NiTeSe in P3m1, trigonal / GGA-PBEsol / electronic DOS in a window of about ±0.2 eV centered on the Fermi energy 0.479 states/eV per atom / mean carrier speed at the Fermi energy 5.597 10⁵ m/s
MnTiS₂Br₂ in Pmm2, orthorhombic, sheet, 2L / rev-vdW-DF2 / electronic DOS in a window of about ±0.2 eV centered on the Fermi energy 0.638 states/eV per atom / spin polarisation in the vicinity of the Fermi level -4.77 % / highest spin magnetic moment among all atomic sites 3.585 μB
Ta₃B₂, (100) film, thickness ≈ 9 Å / r²SCAN / electronic DOS in a window of about ±0.2 eV centered on the Fermi energy 0.478 states/eV per atom
AuNiSb₂ in P3̄m1, trigonal, (112̄0) slab, 4.2 Å thick film / GGA-PBE (remark: doubtful) / electronic DOS in a window of about ±0.2 eV centered on the Fermi energy 0.583 states/eV per atom